DFT results

ZrTi5C3 (C2/m, no. 12) was studied in r2SCAN, where its states at the Fermi level per eV per atom of its element (Zr 4d) equals 0.58, its states at the Fermi level per eV per atom of its element (Ti 3d) equals 0.86 and its states at the Fermi level per eV per atom of its element (C 2p) equals 0.056.
V2IrB2 (Pnnm, no. 58) was studied in r2SCAN, where its states at the Fermi level per eV per atom of its element (V 3d) equals 0.77, its states at the Fermi level per eV per atom of its element (Ir 5d) equals 0.68 and its states at the Fermi level per eV per atom of its element (B 2p) equals 0.077.
Within r2SCAN, Y3RhPt2InSn2 (Amm2) is found to have a states at the Fermi level per eV per atom of its element (Sn 5p) of 0.34.
Within r2SCAN, Ba2Au3Sn4Sb (P-4m2, no. 115) is found to have a states at the Fermi level per eV per atom of its element (Ba 5d) of 0.28, a states at the Fermi level per eV per atom of its element (Au 5d) of 0.082, a states at the Fermi level per eV per atom of its element (Sn 5s) of 0.052, a states at the Fermi level per eV per atom of its element (Sn 5p) of 0.40, a states at the Fermi level per eV per atom of its element (Sb 5s) of 0.060 and a states at the Fermi level per eV per atom of its element (Sb 5p) of 0.28.
Within r2SCAN, NdCoSb2 (P4/nmm, no. 129) is found to have a states at the Fermi level per eV per atom of its element (Nd 5d) of 0.32, a states at the Fermi level per eV per atom of its element (Co 3d) of 0.57, a states at the Fermi level per eV per atom of its element (Sb 5s) of 0.028 and a states at the Fermi level per eV per atom of its element (Sb 5p) of 0.25.
ScCo2 (P6_3/mmc, no. 194) was studied in r2SCAN, where its states at the Fermi level per eV per atom of its element (Sc 3d) equals 0.46 and its states at the Fermi level per eV per atom of its element (Co 3d) equals 0.86.
Ti4VCo3 (Pmmm, no. 47) was studied in r2SCAN, where its states at the Fermi level per eV per atom of its element (Ti 3d) equals 0.79, its states at the Fermi level per eV per atom of its element (V 3d) equals 0.75 and its states at the Fermi level per eV per atom of its element (Co 3d) equals 0.20.
Within r2SCAN+rVV10, BiAlS2 (P3m1, no. 156) is found to have a states at the Fermi level per eV per atom of its element (Bi 6s) of 0.017, a states at the Fermi level per eV per atom of its element (Bi 6p) of 0.40, a states at the Fermi level per eV per atom of its element (Al 3p) of 0.006 and a states at the Fermi level per eV per atom of its element (S 3p) of 0.016.
MnCuZn2 (P4/mmm) was studied in r2SCAN, where its states at the Fermi level per eV per atom of its element (Mn 3d) equals 0.48, its states at the Fermi level per eV per atom of its element (Cu 3d) equals 0.069 and its states at the Fermi level per eV per atom of its element (Zn 3d) equals 0.009.
Within r2SCAN, VMo2 (C2/m, no. 12) is found to have a states at the Fermi level per eV per atom of its element (V 3d) of 0.63 and a states at the Fermi level per eV per atom of its element (Mo 4d) of 0.34.
Within r2SCAN, Ti3Nb2Mn (P2_1/m, no. 11) is found to have a states at the Fermi level per eV per atom of its element (Ti 3d) of 1.02, a states at the Fermi level per eV per atom of its element (Nb 4d) of 0.79 and a states at the Fermi level per eV per atom of its element (Mn 3d) of 0.92.
Within r2SCAN+rVV10, CoTe2 (cobalt ditelluride) (P6_3mc, no. 186) is found to have a states at the Fermi level per eV per atom of its element (Co 3d) of 0.54, a states at the Fermi level per eV per atom of its element (Te 5s) of 0.010 and a states at the Fermi level per eV per atom of its element (Te 5p) of 0.36.
VFe2Pd6 (C2/m, no. 12) was studied in r2SCAN, where its states at the Fermi level per eV per atom of its element (V 3d) equals 1.27, its states at the Fermi level per eV per atom of its element (Fe 3d) equals 0.95 and its states at the Fermi level per eV per atom of its element (Pd 4d) equals 0.38.
Within r2SCAN, D022 VNi3 (I4/mmm, no. 139) is found to have a states at the Fermi level per eV per atom of its element (V 3d) of 0.91 and a states at the Fermi level per eV per atom of its element (Ni 3d) of 0.35.
Ti6Be23 (Fm-3m, no. 225) was studied in r2SCAN, where its states at the Fermi level per eV per atom of its element (Ti 3d) equals 0.90.
Within r2SCAN, YHfNi2 (P4/mmm) is found to have a states at the Fermi level per eV per atom of its element (Y 4d) of 0.93, a states at the Fermi level per eV per atom of its element (Hf 5d) of 0.78 and a states at the Fermi level per eV per atom of its element (Ni 3d) of 0.52.
Within r2SCAN, GaHf6N3 (P21/m) is found to have a states at the Fermi level per eV per atom of its element (Ga 4s) of 0.029, a states at the Fermi level per eV per atom of its element (Ga 4p) of 0.27, a states at the Fermi level per eV per atom of its element (Hf 5d) of 0.58 and a states at the Fermi level per eV per atom of its element (N 2p) of 0.074.
Within r2SCAN, SrPd2SnAs (P4/nmm, no. 129) is found to have a states at the Fermi level per eV per atom of its element (Sr 4d) of 0.34, a states at the Fermi level per eV per atom of its element (Pd 4d) of 0.30, a states at the Fermi level per eV per atom of its element (Sn 5s) of 0.054, a states at the Fermi level per eV per atom of its element (Sn 5p) of 0.65, a states at the Fermi level per eV per atom of its element (As 4s) of 0.063 and a states at the Fermi level per eV per atom of its element (As 4p) of 0.46.
Within r2SCAN, ZrRuRhGa (F-43m, no. 216) is found to have a states at the Fermi level per eV per atom of its element (Zr 4d) of 0.043, a states at the Fermi level per eV per atom of its element (Ru 4d) of 0.12, a states at the Fermi level per eV per atom of its element (Rh 4d) of 0.087, a states at the Fermi level per eV per atom of its element (Ga 4s) of 0.00 and a states at the Fermi level per eV per atom of its element (Ga 4p) of 0.017.
Within r2SCAN, MgSi23 (Pm-3n) is found to have a states at the Fermi level per eV per atom of its element (Si 3p) of 0.042.
MgHfPdAu (F-43m) was studied in r2SCAN, where its states at the Fermi level per eV per atom of its element (Hf 5d) equals 1.09, its states at the Fermi level per eV per atom of its element (Pd 4d) equals 0.23 and its states at the Fermi level per eV per atom of its element (Au 5d) equals 0.11.
Within r2SCAN+rVV10, K3RaI4 (P63/mmc) is found to have a states at the Fermi level per eV per atom of its element (Ra 6d) of 0.17 and a states at the Fermi level per eV per atom of its element (I 5p) of 0.002.
RbBeCrTe3 (Cmcm) was studied in r2SCAN+rVV10, where its states at the Fermi level per eV per atom of its element (Cr 3d) equals 0.26, its states at the Fermi level per eV per atom of its element (Te 5s) equals 0.004 and its states at the Fermi level per eV per atom of its element (Te 5p) equals 0.17.
TiIrCu (Cmcm, no. 63) was studied in r2SCAN, where its states at the Fermi level per eV per atom of its element (Ti 3d) equals 1.26, its states at the Fermi level per eV per atom of its element (Ir 5d) equals 0.24 and its states at the Fermi level per eV per atom of its element (Cu 3d) equals 0.22.